Calculated properties

## W(110)/monoclinic HfO2(010)/W(110) stack, interstitial O (2.5 Å into the electrode from the electrode's outer plane; nearest its centre are O at 0.0 Å, W at 1.9 Å and W at 1.9 Å) in a stack
PBEsol on r2SCAN geometries results
remark: atoms' shifts narrowly missed their lab check; one small model of the interface
defect-induced W 4f XPS binding energy shift in the initial-state approximation, averaged over 2 atoms located 1.9 Å from the center of the defect: 0.07 eV
change in initial-state W 4f binding energy caused by the defect at one atom 2.0 Å from its centre: 0.29 eV
change in initial-state W 4f binding energy caused by the defect at one atom 2.2 Å from its centre: 0.39 eV
change in initial-state W 4f binding energy caused by the defect at one atom 2.3 Å from its centre: 0.34 eV
change in initial-state W 4f binding energy caused by the defect at one atom 3.0 Å from its centre: -0.09 eV
defect-induced W 4f XPS binding energy shift in the initial-state approximation, averaged over 2 atoms located 3.3 Å from the center of the defect: 0.00 eV